First-principles data

* Sr2GaNbO6 in #87, (100) face, thickness t = 11.1 Å: MACE-MPA-0 (machine-learned potential) surface energy γ 0.97 J m-2
* In4P3Sb in P1, neutral In vacancy (site 1 of 4), 32-atom cell: DFT (r2SCAN) M_tot per cell 1 Bohr magnetons, max. atomic spin moment ms 0.174 Bohr magnetons
* ordered CaSe0.8Te0.2 in #87: hybrid DFT (HSE06) volume per atom 27.5 A^3/atom
* Ti4NbGa3 in #140, (101) face, thickness t = 11.2 Å: r2SCAN+D3(BJ)-ATM (remark: doubtful: it includes the strain energy of another functional's geometry) surface energy γ 2.20 J m-2
* SnHgSe2 in #160, atomically thin sheet, 1L nanosheet: DFT-LDA energy of cleavage 0.29 J m-2
* VFeCoGa in #216, Ge(Ga) center, x_Ge = 12.5%: DFT (r2SCAN) (remark: doubtful) density of electronic states g(E) within roughly 0.4 eV on either side of the Fermi level 0.560 states/eV per atom, spin polarization near the Fermi level 2.78 %, M_tot per cell 8.667 Bohr magnetons, max. atomic spin moment ms 1.545 Bohr magnetons
* Cd4AsSe2I in I-42m, (100) surface, 9.3 Å film: PET-OMat-S+D3(BJ) (machine-learned potential) surface energy γ 0.47 J m-2
* La2AsBi in #166, (10-10) face, thickness t = 7.7 Å: DFT (r2SCAN) mean nearest-neighbor separation 2.986 Å, distance between the top and bottom atomic planes of the slab 7.523 Å, separation of the closest pair of atoms 2.811 Å